Calculated properties

Sr2LaTaO6 (C2/m)
functional: DFT-PBEsol
hole mass (harmonic mean over directions): 3.316 m_e

CO2-III (Cmce)
functional: DFT (LDA)
hole mass (harmonic mean over directions): 3.224 m_e